Pb$_3$O$_4$ (1 0 0) surface in Pbam, 10.2 Å slab / DFT (r2SCAN) / electron affinity: 4.64 eV